Formula  Symmetry  Theory  Result
Co3ZnB  Pm-3m  r²SCAN  max. atomic moment 1.47 μ_B; spontaneous magnetization 0.90 T; magnitude of the spin polarisation of the Fermi-level density of states 1 %; energy gain of the FM state over the most stable alternative spin configuration 17.8 meV per magnetic atom
Cu$_{2}$MnGeSe$_{4}$  Pmn2$_{1}$, orthorhombic  r²SCAN  max. atomic moment 4.25 μ_B; spontaneous magnetization 0.00 T; energy gain of the FM state over the most stable alternative spin configuration -8 meV per magnetic atom